Formula & Symmetry & Functional & Remark & Piezoelectric polarisation per unit strain, e14 [C/m²] & Piezoelectric polarisation per unit strain, e16 [C/m²] & Piezoelectric polarisation per unit strain, e21 [C/m²] & Piezoelectric polarisation per unit strain, e22 [C/m²] & Piezoelectric polarisation per unit strain, e23 [C/m²] & Piezoelectric polarisation per unit strain, e25 [C/m²] \\
\hline
Co2O9Sr3Ta & C2 & r²SCAN+U and HSE06 & signs depend on the cell's orientation & -1.00 & -2.49 & 0.10 & -0.12 & 0.23 & 0.32 \\